CoMn2Se4 [C2/m] | r²SCAN | plasma energy ħω_p: 3.09 eV | √⟨v_F²⟩: 4.37 ×10⁵ m/s | ρλ: 24.4 ×10⁻¹⁶ Ω m² | ωp,min: 2.87 eV | maximum plasma energy ħω_p: 3.49 eV | ρλ along the most favorable axis: 19.9 ×10⁻¹⁶ Ω m²
CaSnGe [P3m1] | r²SCAN | plasma energy ħω_p: 1.36 eV | √⟨v_F²⟩: 4.90 ×10⁵ m/s | ρλ: 139 ×10⁻¹⁶ Ω m² | ωp,min: 1.25 eV | maximum plasma energy ħω_p: 1.41 eV | ρλ along the most favorable axis: 129 ×10⁻¹⁶ Ω m²
Lu2Zn17 [R-3m] | r²SCAN | plasma energy ħω_p: 4.41 eV | √⟨v_F²⟩: 7.47 ×10⁵ m/s | ρλ: 19.8 ×10⁻¹⁶ Ω m² | ωp,min: 4.34 eV | maximum plasma energy ħω_p: 4.54 eV | ρλ along the most favorable axis: 19.2 ×10⁻¹⁶ Ω m²
La3PtAg [C2/m] | r²SCAN | plasma energy ħω_p: 2.44 eV | √⟨v_F²⟩: 2.94 ×10⁵ m/s | ρλ: 26.5 ×10⁻¹⁶ Ω m² | ωp,min: 1.93 eV | maximum plasma energy ħω_p: 2.69 eV | ρλ along the most favorable axis: 22.6 ×10⁻¹⁶ Ω m²
YZn3 [Cmcm] | r²SCAN | plasma energy ħω_p: 4.76 eV | √⟨v_F²⟩: 6.03 ×10⁵ m/s | ρλ: 14.0 ×10⁻¹⁶ Ω m² | ωp,min: 3.84 eV | maximum plasma energy ħω_p: 5.68 eV | ρλ along the most favorable axis: 10.1 ×10⁻¹⁶ Ω m²
ZrPd9Te2 [P4/mmm] | r²SCAN | plasma energy ħω_p: 3.06 eV | √⟨v_F²⟩: 3.38 ×10⁵ m/s | ρλ: 19.0 ×10⁻¹⁶ Ω m² | ωp,min: 2.24 eV | maximum plasma energy ħω_p: 3.40 eV | ρλ along the most favorable axis: 15.7 ×10⁻¹⁶ Ω m²
Ta2Rh5Ge [Pbam] | r²SCAN | plasma energy ħω_p: 2.60 eV | √⟨v_F²⟩: 2.35 ×10⁵ m/s | ρλ: 19.1 ×10⁻¹⁶ Ω m² | ωp,min: 2.44 eV | maximum plasma energy ħω_p: 2.69 eV | ρλ along the most favorable axis: 18.8 ×10⁻¹⁶ Ω m²
Mg4RhIn3 [P4/mmm] | r²SCAN | plasma energy ħω_p: 7.11 eV | √⟨v_F²⟩: 10.7 ×10⁵ m/s | ρλ: 11.3 ×10⁻¹⁶ Ω m² | ωp,min: 6.90 eV | maximum plasma energy ħω_p: 7.21 eV | ρλ along the most favorable axis: 11.1 ×10⁻¹⁶ Ω m²
FeRu6Al5 [Cmmm] | r²SCAN | plasma energy ħω_p: 3.83 eV | √⟨v_F²⟩: 3.40 ×10⁵ m/s | ρλ: 12.8 ×10⁻¹⁶ Ω m² | ωp,min: 3.51 eV | maximum plasma energy ħω_p: 4.36 eV | ρλ along the most favorable axis: 9.90 ×10⁻¹⁶ Ω m²
Nb3PtN [Cmcm] | r²SCAN | plasma energy ħω_p: 3.19 eV | √⟨v_F²⟩: 2.89 ×10⁵ m/s | ρλ: 15.3 ×10⁻¹⁶ Ω m² | ωp,min: 2.71 eV | maximum plasma energy ħω_p: 3.68 eV | ρλ along the most favorable axis: 11.9 ×10⁻¹⁶ Ω m²
AgAu6Bi [P4/mmm] | r²SCAN | plasma energy ħω_p: 5.70 eV | √⟨v_F²⟩: 8.86 ×10⁵ m/s | ρλ: 14.1 ×10⁻¹⁶ Ω m² | ωp,min: 5.60 eV | maximum plasma energy ħω_p: 5.75 eV | ρλ along the most favorable axis: 14.0 ×10⁻¹⁶ Ω m²
Nb6FeAs2 [P-62m] | r²SCAN | plasma energy ħω_p: 2.60 eV | √⟨v_F²⟩: 2.48 ×10⁵ m/s | ρλ: 19.6 ×10⁻¹⁶ Ω m² | ωp,min: 2.54 eV | maximum plasma energy ħω_p: 2.73 eV | ρλ along the most favorable axis: 18.8 ×10⁻¹⁶ Ω m²
Ba3CuGa2 [C2/c] | r²SCAN | plasma energy ħω_p: 2.22 eV | √⟨v_F²⟩: 3.00 ×10⁵ m/s | ρλ: 32.5 ×10⁻¹⁶ Ω m² | ωp,min: 1.45 eV | maximum plasma energy ħω_p: 2.99 eV | ρλ along the most favorable axis: 18.9 ×10⁻¹⁶ Ω m²
Mg6PdBi3 [P21/m] | r²SCAN+rVV10 | plasma energy ħω_p: 2.27 eV | √⟨v_F²⟩: 5.13 ×10⁵ m/s | ρλ: 58.1 ×10⁻¹⁶ Ω m² | ωp,min: 0.75 eV | maximum plasma energy ħω_p: 3.70 eV | ρλ along the most favorable axis: 24.1 ×10⁻¹⁶ Ω m²
YZr2Zn9 [R-3m] | r²SCAN | plasma energy ħω_p: 3.89 eV | √⟨v_F²⟩: 4.77 ×10⁵ m/s | ρλ: 16.8 ×10⁻¹⁶ Ω m² | ωp,min: 3.88 eV | maximum plasma energy ħω_p: 3.89 eV | ρλ along the most favorable axis: 16.8 ×10⁻¹⁶ Ω m²
TiNi4Zn [F-43m] | r²SCAN | plasma energy ħω_p: 2.98 eV | √⟨v_F²⟩: 2.47 ×10⁵ m/s | ρλ: 14.5 ×10⁻¹⁶ Ω m²
LaPt2SbAs [P4/nmm] | r²SCAN | plasma energy ħω_p: 3.78 eV | √⟨v_F²⟩: 6.55 ×10⁵ m/s | ρλ: 23.4 ×10⁻¹⁶ Ω m² | ωp,min: 2.29 eV | maximum plasma energy ħω_p: 4.34 eV | ρλ along the most favorable axis: 18.1 ×10⁻¹⁶ Ω m²
Ti3Nb2Ge3 [P63/mcm] | r²SCAN | plasma energy ħω_p: 2.64 eV | √⟨v_F²⟩: 2.62 ×10⁵ m/s | ρλ: 21.1 ×10⁻¹⁶ Ω m² | ωp,min: 1.90 eV | maximum plasma energy ħω_p: 3.71 eV | ρλ along the most favorable axis: 13.9 ×10⁻¹⁶ Ω m²
MgRhSn [P-62m] | r²SCAN | plasma energy ħω_p: 4.59 eV | √⟨v_F²⟩: 5.80 ×10⁵ m/s | ρλ: 15.0 ×10⁻¹⁶ Ω m² | ωp,min: 4.20 eV | maximum plasma energy ħω_p: 4.78 eV | ρλ along the most favorable axis: 13.3 ×10⁻¹⁶ Ω m²
CrPt2Cu [P4/mmm] | r²SCAN | plasma energy ħω_p: 5.03 eV | √⟨v_F²⟩: 5.60 ×10⁵ m/s | ρλ: 11.9 ×10⁻¹⁶ Ω m² | ωp,min: 4.69 eV | maximum plasma energy ħω_p: 5.19 eV | ρλ along the most favorable axis: 11.5 ×10⁻¹⁶ Ω m²
Hf2Fe3Ru [P63/mmc] | r²SCAN | plasma energy ħω_p: 2.86 eV | √⟨v_F²⟩: 3.06 ×10⁵ m/s | ρλ: 19.6 ×10⁻¹⁶ Ω m² | ωp,min: 2.42 eV | maximum plasma energy ħω_p: 3.57 eV | ρλ along the most favorable axis: 12.6 ×10⁻¹⁶ Ω m²
BaNiSb2 [Cmcm] | r²SCAN+rVV10 | plasma energy ħω_p: 3.02 eV | √⟨v_F²⟩: 4.94 ×10⁵ m/s | ρλ: 29.0 ×10⁻¹⁶ Ω m² | ωp,min: 2.08 eV | maximum plasma energy ħω_p: 3.54 eV | ρλ along the most favorable axis: 21.3 ×10⁻¹⁶ Ω m²
Ce2Re2Si2C [C2/m] | r²SCAN | plasma energy ħω_p: 2.12 eV | √⟨v_F²⟩: 2.15 ×10⁵ m/s | ρλ: 29.1 ×10⁻¹⁶ Ω m² | ωp,min: 1.26 eV | maximum plasma energy ħω_p: 2.85 eV | ρλ along the most favorable axis: 19.4 ×10⁻¹⁶ Ω m²
Ca4Bi3 [I-43d] | r²SCAN+rVV10 | plasma energy ħω_p: 1.95 eV | √⟨v_F²⟩: 2.49 ×10⁵ m/s | ρλ: 36.4 ×10⁻¹⁶ Ω m²